Computed values

- Cs2TaBrCl3I2 [Fmm2]: DFT-r2SCAN Debye temperature from elastic wave velocities 115.0 K
- ScAgSe2 [P212121], (001) surface, 13.1 Å film: r²SCAN+SOC specific surface energy 0.5 J/m²
- AgCu5 [Amm2], (010) surface, 3.9 Å film: HISS electronic DOS in a window of about ±0.2 eV centered on the Fermi energy 0.220 states/eV per atom
- ScTiNi2 [P4/mmm]: DFT-HSE06 calculated band-gap energy 0.0 eV
- La3Ir8In [R3m], gallium-for-indium substitution (GaIn), 1 in every 4 substituted: SevenNet-0 (machine-learned potential) substitution energy E_sub 0.2 eV
- Ca3Cu2Zn2P4 [P-3m1], neutral antisite calcium on the zinc sublattice (CaZn), 44-atom cell, chemical potentials of the pure elements: PET-OMat-S (machine-learned potential) energy of formation -0.2 eV
- Nb4AlGeC2 [P-6m2], (11-20) surface, 6.3-Å-thick slab: r²SCAN+D3(BJ)-ATM calculated band-gap energy 0.0 eV
- LaPt2Zn4 [P4_2/mnm], neutral zinc vacancy defect (VZn), 28-atom cell, chemical potentials of the pure elements: DFT-HSE06 (remark: doubtful: it includes the strain energy of another functional's geometry) energy of formation 1.4 eV
- NaCl-type ThN, (001) surface, 7.7-Å-thick slab: DFT-PBEsol calculated band-gap energy 0.0 eV
- CaNbIr2Zn [F222]: r²SCAN-L electronic DOS in a window of about ±0.4 eV centered on the Fermi energy 0.533 states/eV per atom
- NaNb3O8 [Pmmn], nitrogen-for-oxygen substitution (NO) (site 4 of 5), 1 in every 32 substituted: MACE-MPA-0 (machine-learned potential) substitution energy E_sub 4.2 eV
- KTlSe3 [Cmc2_1]: DFT-r2SCAN calculated band-gap energy 0.6 eV
- Ti2RuNiGe2 [Pmn2_1], (100) surface, 11.4-Å-thick slab: DFT-HSE06 calculated band-gap energy 0.0 eV
- W2RuNi [I4/mmm], (100) surface, 3.8-Å-thick slab: DFT-HSE06 electronic DOS in a window of about ±0.2 eV centered on the Fermi energy 0.750 states/eV per atom
- Sn2PtS2Se4 [P3m1], neutral selenium vacancy defect (VSe) (site 2 of 4), 36-atom cell, chemical potentials of the pure elements: optB88-vdW (remark: doubtful: it includes the strain energy of another functional's geometry) energy of formation 1.1 eV
- Zr2Ta3Si4 [P2_1/c]: HSE12s electronic DOS in a window of about ±0.4 eV centered on the Fermi energy 0.283 states/eV per atom
- Ba2CaMg3 [P4/mmm], neutral B interstitial, 24-atom cell, from the pure elements: MACE-MPA-0 (machine-learned potential) (remark: doubtful) energy of formation 1.4 eV
- Ti2TaMn [P4/mmm]: TM electronic DOS in a window of about ±0.2 eV centered on the Fermi energy 0.911 states/eV per atom, mean magnitude of the group velocity on the Fermi surface 3.312 10⁵ m/s
- PdTl2F6 [P-3m1], (10-11) surface, 10.4-Å-thick slab: HISS (remark: doubtful: it includes the strain energy of another functional's geometry) specific surface energy 0.1 J/m²
- Al5GaPAs2Sb3 [Cm]: MACE-MPA-0 (machine-learned potential) bulk modulus B 62 GPa
- ilmenite CdSnO3 [R-3], Ag substituting for Sn, 25% Ag: DFT-HSE06 calculated width of the largest electronic gap close to E_F 1.484 eV, calculated E_LUMO − E_HOMO 1.484 eV, cell spin magnetic moment 1 μ_B, largest local magnetic moment (spin contribution) 0.305 μ_B [expt.: undoped CdSnO3 (ilmenite, R-3): band gap 3.07 eV]
- MgHOF [Pnma], nitrogen-for-oxygen substitution (NO), 1 in every 8 substituted: LAK (remark: doubtful: it includes the strain energy of another functional's geometry) substitution energy E_sub 5.3 eV
- Ca2MgAg4Al3 [P-4m2], gallium-for-magnesium substitution (GaMg), 1 in every 4 substituted: DFT-HSE06 electronic DOS in a window of about ±0.4 eV centered on the Fermi energy 0.437 states/eV per atom
- Mn2AlZn [P4/mmm]: OFR2 electronic DOS in a window of about ±0.4 eV centered on the Fermi energy 0.562 states/eV per atom, spin polarization P close to the Fermi level -35.82 %, largest local magnetic moment (spin contribution) 2.435 μ_B
- Mn3Al4 [I4/mmm], rhenium-for-manganese substitution (ReMn) (8-fold site), 1 in every 15 substituted: PET-OMat-S (machine-learned potential) substitution energy E_sub 0.3 eV
- BaAu2F12 [P-4m2]: mBEEF (remark: doubtful: it includes the strain energy of another functional's geometry) E_f -1.7 eV per atom
- RhPtNi2 [P4mm], (110) surface, 5.7-Å-thick slab: DFT-PBEsol (remark: doubtful) magnetic moment 0.5 μB per atom
- TiRuAl5 [P4/mmm], neutral Ti vacancy, 28-atom cell: DFT-HSE06 electronic DOS in a window of about ±0.4 eV centered on the Fermi energy 0.298 states/eV per atom
- RbBe2F5 [C2]: DFT-PBEsol bulk modulus B 18 GPa
- Mg3SSe2 [Cc]: MACE-MPA-0 (machine-learned potential) volume 26 Å³ per atom
- LaPd3Ni2 [P6/mmm]: DFT-HSE06 calculated band-gap energy 0.0 eV
- Mg2Zn6Se3STe4 [Fmm2]: optPBE-vdW energy relative to the composition-weighted average of MgZn3Se2Te2 and MgZn3S2Te2 in their Pmm2 forms 5.367 meV/atom